First-principles data

hybrid DFT (HSE06) run on strontium indium iodide SrIn2I4 in C2/m, #12, (0 0 1) face, 16.4 Å thick film finished: ionisation energy = 5.95 eV
DFT (PBEsol) run on ordered Si0.5Sn0.5 (10-10) in P-3m1, #164, 7.3 Å thick hydrogen-passivated film finished: ionisation energy = 4.59 eV
hybrid DFT (HSE06) run on orthorhombic beryllium silicon nitride (1 0 0) in Pna21, #33, 12.4 Å thick film finished: ionisation energy = 6.52 eV
r2SCAN+rVV10 run on boron monoselenide in R-3m, #166, two-dimensional structure, thickness of 4 layers finished: ionisation energy = 5.18 eV
HSE12s run on rubidium lithium palladium fluoride RbLiPdF6 in P312, #149, (11-20) face, 7.9 Å thick film finished: ionisation energy = 8.45 eV
r2SCAN-L run on TlPtAsO6 (11-20) in P312, #149, 10.2 Å thick film finished: ionisation energy = 6.75 eV
r2SCAN+rVV10 run on lithium ozonide (1 0 0) in Imm2, #44, 5.4 Å thick film finished: ionisation energy = 5.88 eV
r2SCAN+rVV10 run on alpha-gallium oxide (11-20), 10.0 Å thick film finished: ionisation energy = 7.45 eV
hybrid DFT (HSE06) run on ordered Mg0.8Zn0.2Se (1 0 0) in I-4m2, #119, 6.2 Å thick film finished: ionisation energy = 6.41 eV
hybrid DFT (HSE06) run on CaAuAs in P63mc, (11-20) surface, 6.6 Å film finished: ionisation energy = 4.81 eV
rev-vdW-DF2 run on WMoTe2SSe, two-dimensional structure (remark: doubtful) finished: ionisation energy = 5.27 eV
HISS run on potassium copper chloride KCuCl2 in R-3m, #166, (10-10) face, 9.8 Å thick film finished: ionisation energy = 5.94 eV
hybrid DFT (HSE06) run on gamma-palladium(II) chloride in P21/c, #14, two-dimensional structure, 1-layer finished: ionisation energy = 7.70 eV
HISS run on Ag2AuGaF6 in C2/m, (010) surface, 17.1 Å film finished: ionisation energy = 7.99 eV
HSEsol run on ordered W0.75Mo0.25S2 in Pm, #6, two-dimensional structure, thickness of 2 layers (remark: doubtful) finished: ionisation energy = 5.81 eV
PBEsol+D3 run on silver mercury aluminum selenide AgHg2AlSe4 in I-42m, #121, (1 0 0) face, 12.0 Å thick film finished: ionisation energy = 5.80 eV
PBEsol+D3 run on BaCF (0 1 0) in C2/m, #12, 8.7 Å thick film finished: ionisation energy = 3.80 eV
hybrid DFT (HSE06) run on AgHgSI (0 1 0) in P212121, #19, 7.6 Å thick film finished: ionisation energy = 6.50 eV
DFT (PBEsol) run on AgHS (1 1 0) in Ama2, #40, 4.3 Å thick film finished: ionisation energy = 5.05 eV
PBEsol+D3(BJ) run on Mg3N2 in R-3c, (11-20) surface, 10.8 Å film finished: ionisation energy = 3.01 eV
r2SCAN+rVV10 run on tin platinum selenide Sn2PtSe6 in C2/m, #12, two-dimensional structure, thickness of 2 layers finished: ionisation energy = 5.94 eV
DFT (PBEsol) run on strontium yttrium silver selenide SrYAgSe3 in P21/m, #11, (0 1 0) face, 8.2 Å thick film finished: ionisation energy = 5.17 eV
hybrid DFT (HSE06) run on potassium cadmium tin sulfide K2CdSnS4 in I-4, #82, (1 0 0) face, 18.1 Å thick film finished: ionisation energy = 6.42 eV
DFT (r2SCAN) run on RbLuO2 in P63/mmc, (11-20) surface, 6.8 Å film finished: ionisation energy = 3.13 eV